Fe_6/h-BN monolayer, before reaction with the surface by rev-vdW-DF2 (remark: the same calculation in r2SCAN+rVV10 missed its lab check) → energy of the heaped or upright form less the flat-lying form -1.87 eV
a 3-atom In cluster on β-Si3N4(10-10) with 4.5 NH2 and 4.5 NH per nm², unreacted with the surface by r2SCAN+rVV10 (remark: this method missed its lab check; may include a change of the surface itself; the flat form isn't level) → energy of the heaped or upright form less the flat-lying form 0.19 eV
supported Sn_6 cluster on bare RuO₂(110), before reaction with the surface by r2SCAN+rVV10 (remark: this method missed its lab check; a larger cell may hold a lower, longer shape; the slab's magnetism may be an artefact; the flat form isn't level) → energy of the heaped or upright form less the flat-lying form 1.06 eV
Co_3 on O-terminated TiN(111) (O filling the next N layer's sites, H on 1/3 of the O), before reaction with the surface by RPBE (remark: the same calculation in r2SCAN+rVV10 missed its lab check; rests on an intact structure that is metastable against reacting with the surface; an idealized termination) → energy of the heaped or upright form less the flat-lying form -0.59 eV
Pd6/MoS₂ monolayer, freestanding, with 1 in 16 top S atoms vacant, before reaction with the surface by GGA-PBEsol (remark: the same calculation in r2SCAN+rVV10 missed its lab check; the flat form isn't level) → energy of the heaped or upright form less the flat-lying form -0.31 eV
a 2-atom Au cluster on monolayer 1T-PtSe2, unreacted with the surface by GGA-PBEsol (remark: the same calculation in r2SCAN+rVV10 missed its lab check) → energy of the heaped or upright form less the flat-lying form 0.11 eV
a 4-atom Co cluster on bare AlN(10-10), unreacted with the surface by rev-vdW-DF2 (remark: the same calculation in r2SCAN+rVV10 missed its lab check) → energy of the heaped or upright form less the flat-lying form 0.07 eV
a 2-atom Mn cluster on α-cristobalite SiO2(101) with 2.4 OSiMe3 and 2.4 OH per nm², unreacted with the surface by rev-vdW-DF2 (remark: the same calculation in r2SCAN+rVV10 missed its lab check; may include a change of the surface itself; an atom lies within the surface; rests on an intact structure that is metastable against reacting with the surface) → energy of the heaped or upright form less the flat-lying form -0.03 eV
aluminum cluster (n = 3) on a monolayer MoSe₂ support, before reaction with the surface by GGA-PBEsol (remark: the same calculation in r2SCAN+rVV10 missed its lab check; the program warned about an electronic state) → energy of the heaped or upright form less the flat-lying form 0.15 eV
a 3-atom Re cluster on Pt(111), unreacted with the surface by GGA-PBEsol (remark: the same calculation in r2SCAN+rVV10 missed its lab check) → energy of the heaped or upright form less the flat-lying form 1.49 eV
a 5-atom Pt cluster on bare TiC(100), unreacted with the surface by r2SCAN+rVV10 (remark: this method missed its lab check; a larger cell may hold a lower, longer shape) → energy of the heaped or upright form less the flat-lying form -0.52 eV